Computed values

We ran HSE06 on Pt1 S3 Sn1 (No. 62) and found that its theoretical band gap is 0.31 eV. When CoI2F2 (Cmmm) is calculated with HSE06, the theoretical band gap is 0.11 eV.